{"compound": "monoclinic Zr₅P₂Se₄", "space_group": "C2/m, no. 12", "system": "neutral Pᵢ defect, 33-site supercell", "method": "LDA", "density of states within about 0.4 eV of the Fermi level [states/eV per atom]": 0.369}
{"compound": "orthorhombic Ca₃Pt₂Rh₂Ge₄", "space_group": "Immm, no. 71", "system": "neutral v_Pt defect, 33-site supercell", "method": "HSE12s", "density of states within about 0.4 eV of the Fermi level [states/eV per atom]": 0.327}
{"compound": "PuNi3", "space_group": "R-3m", "system": "Au substituting for Ni (site 1 of 3), 11.1% Au", "method": "v2-sregTM", "density of states within about 0.4 eV of the Fermi level [states/eV per atom]": 1.620, "spin polarisation near the Fermi level [%]": 60.81, "net spin moment of the cell [μB]": 14.51, "largest spin moment on one atom [μB]": 4.960}
{"compound": "monoclinic La₄GeAsS₂", "space_group": "P2/m, no. 10", "method": "r2SCAN", "density of states within about 0.4 eV of the Fermi level [states/eV per atom]": 0.277}
{"compound": "trigonal Zr₁₀Ga₆N", "space_group": "P3̄1m, no. 162", "method": "HSE12s", "density of states within about 0.4 eV of the Fermi level [states/eV per atom]": 0.635}
{"compound": "tetragonal Ir₂PdZn₄", "space_group": "I4/mmm, no. 139", "method": "PBEsol", "density of states within about 0.4 eV of the Fermi level [states/eV per atom]": 0.260}
{"compound": "orthorhombic Mn₈Ga₃Ge", "space_group": "Amm2, no. 38", "method": "PBEsol", "density of states within about 0.4 eV of the Fermi level [states/eV per atom]": 0.947, "spin polarisation near the Fermi level [%]": 20.35, "largest spin moment on one atom [μB]": 2.354, "energy of mixing from Mn2Ge and Mn2Ga in the I4/mmm structure [meV/atom]": -3.530}
{"compound": "Sn2GeC", "space_group": "P-4m2", "method": "AM05", "density of states within about 0.4 eV of the Fermi level [states/eV per atom]": 0.162}
{"compound": "cubic ZrNbW₄", "space_group": "F4̄3m, no. 216", "method": "MS1", "density of states within about 0.4 eV of the Fermi level [states/eV per atom]": 0.586}
{"compound": "tetragonal Pd₁₄ZnAl", "space_group": "P4/mmm, no. 123", "system": "Pt_Pd defect (site 1 of 5), 1/28 substitution", "method": "r2SCAN-L", "density of states within about 0.4 eV of the Fermi level [states/eV per atom]": 1.124}
{"compound": "tetragonal MnFe₄PdNi₄", "space_group": "P4mm, no. 99", "method": "HSE06", "density of states within about 0.4 eV of the Fermi level [states/eV per atom]": 0.439, "spin polarisation near the Fermi level [%]": -53.81, "largest spin moment on one atom [μB]": 4.006}
{"compound": "tetragonal Y₅Sc₃", "space_group": "P4mm, no. 99", "system": "neutral v_Sc defect (next to 6 Sc and 6 Y), 32-site supercell", "method": "r2SCAN", "density of states within about 0.4 eV of the Fermi level [states/eV per atom]": 1.722}
{"compound": "hexagonal Ti₂Sn", "space_group": "P6₃/mmc, no. 194", "system": "Mg_Sn defect, 1/12 substitution", "method": "PBEsol", "density of states within about 0.4 eV of the Fermi level [states/eV per atom]": 0.964}
{"compound": "Sc3Pd2", "space_group": "R-3", "system": "neutral Pd vacancy, 30-atom cell", "method": "OFR2", "density of states within about 0.4 eV of the Fermi level [states/eV per atom]": 1.095}
{"compound": "trigonal Ir₃RhAl₆", "space_group": "P3m1, no. 156", "method": "optB88-vdW", "density of states within about 0.4 eV of the Fermi level [states/eV per atom]": 0.470}
{"compound": "tetragonal Zr₅Zn", "space_group": "P4/mmm, no. 123", "system": "In_Zn defect, dopant: In, 25%", "method": "r2SCAN+SOC", "density of states within about 0.4 eV of the Fermi level [states/eV per atom]": 1.119}
{"compound": "Si4C", "space_group": "I41/amd", "system": "As substituting for Si (next to 2 C), 1 in 40", "method": "HSE06", "density of states within about 0.4 eV of the Fermi level [states/eV per atom]": 0.104}
{"compound": "trigonal WTi₂SiC₄", "space_group": "P3m1, no. 156", "system": "Ta_W defect, 1/4 substitution", "method": "MS-B86bl", "density of states within about 0.4 eV of the Fermi level [states/eV per atom]": 0.259}
{"compound": "pyrochlore Ca₂Ru₂O₇", "system": "Mg_Ca defect, 1/8 substitution", "method": "r2SCAN", "density of states within about 0.4 eV of the Fermi level [states/eV per atom]": 0.574}
{"compound": "tetragonal ordered Sn₀.₀₆₂₅Ge₀.₉₃₇₅", "space_group": "P4̄2m, no. 111", "method": "LDA", "density of states within about 0.4 eV of the Fermi level [states/eV per atom]": 0.059}
{"compound": "rhombohedral BaMg₂Ag₄Zn", "space_group": "R3̄m, no. 166", "method": "HSE06", "density of states within about 0.4 eV of the Fermi level [states/eV per atom]": 0.370}
{"compound": "tetragonal Sr₂Au₄InSi₃", "space_group": "P4̄m2, no. 115", "system": "Pt_Au defect (site 1 of 3), dopant: Pt, 25%", "method": "PBEsol", "density of states within about 0.4 eV of the Fermi level [states/eV per atom]": 0.416}
{"compound": "RbCuTe3", "space_group": "C2/c", "system": "Cd substituting for Cu, 1 in 6", "method": "PBEsol", "density of states within about 0.4 eV of the Fermi level [states/eV per atom]": 0.375}
{"compound": "LaAg2Al2", "space_group": "P4/nmm", "system": "neutral Al vacancy (5-fold site), 40-atom cell", "method": "r2SCAN", "density of states within about 0.4 eV of the Fermi level [states/eV per atom]": 0.568}